First-principles data

CaNi₄Si₂ [I4/mcm, no. 140]
functional: r²SCAN
electronic DOS in a window of about ±0.4 eV centered on the Fermi energy: 0.574 states/eV per atom

CoRh₂Se₆(100) [C2/m, no. 12], 9.1 Å film
functional: HISS
remark: doubtful: it includes the strain energy of another functional's geometry
surface energy σ: 0.85 J m⁻²

La2Ni2Ga [Cmmm], (100) surface, 5.9 Å film
functional: r²SCAN
electronic DOS in a window of about ±0.2 eV centered on the Fermi energy: 0.907 states/eV per atom

ordered TaMoS₃.₅Te₀.₅ [P3m1, no. 156], point defect V_Mo× (site 1 of 2), 36-atom cell, from the pure elements
functional: r²SCAN+D3(BJ)
defect formation enthalpy ΔH_f: 6.31 eV